Simulation summary

| compound | symmetry | case | method | calculated smallest direct gap [eV] |
|---|---|---|---|---|
| half-Heusler TiPtGe | No. 216 | at 12 GPa | evGW0@r2SCAN | 2.493 |
| O6 Pd2 Ra1 Sr1 | No. 156 | - | DFT (PBEsol) | 1.662 |
| lanthanum disulphide | No. 12 | at the lattice parameters of LaSe$_{2}$ | DD-RSH-CAM | 3.721 |
| Cd2 Hg1 Te4 Zn1 | No. 156 | +6.75% shear, axes [0001] and [11$\bar{2}$0] | DFT (PBEsol) | 0.183 |
| Cd1 Pb1 Se2 | No. 26 | - | GLLB-SC | 2.807 |
| Ge1 Si4 Sn1 | No. 119 | (001)-plane biaxial strain: -2.25% | hybrid DFT (HSE06) | 0.934 |
| Hf1 Li1 Pb1 Rh1 | No. 216 | - | DD-r2SCANH | 1.962 |
| Cd3 Mg2 S1 Te4 | No. 160 | - | mBJ | 1.976 |
| NaAlAsH | P63mc | -1% uniaxial strain along [11-20] | DD-PBE0 | 3.562 |
| Bi1 S4 Sb3 Te2 | No. 8 | uniaxial strain ∥ [010]: -1% | MS0 | 0.695 |
| Bi1 Nb1 O6 Pb2 | No. 12 | at the lattice parameters of Ba$_{2}$BiNbO$_{6}$ | hybrid DFT (HSE06) | 2.877 |
| Cu1 La1 S2 | No. 166 | - | hybrid DFT (HSE06) | 3.679 |